- ErHfN$_{2}$ (R$\bar{3}$m): r2SCAN (remark: 4f moments left out) magnetic moment per atom 0.00 μB per atom